First-principles data

| Formula | Symmetry | System | Theory | Work function [eV] |
|---|---|---|---|---|
| (30-31)-oriented Co3Si surface | No. 194 | treated as non-magnetic | PBEsol | 4.97 |
| (30-31)-oriented CoTc3 surface | No. 194 | - | r²SCAN | 4.82 |